Calculated properties

## Sc4SiTe3 (P2/c)
r²SCAN results
resistivity at 300 K: 36 μΩ cm

## CdSb2S4 (C2/m)
Boltzmann equation in r2SCAN+rVV10 results
share of the lattice thermal conductivity that is tunnelling between modes at 300 K by the Boltzmann equation in r2SCAN: 10.86 %
mean width of the phonons, as a share of their frequency, at 300 K by the Boltzmann equation in r2SCAN: 4.94 %

## Cr2LaSi2C (P4/mmm)
r²SCAN results
formation energy: -0.4 eV/atom

## Lu2GeI2 (R-3m)
r²SCAN results
bulk modulus: 20 GPa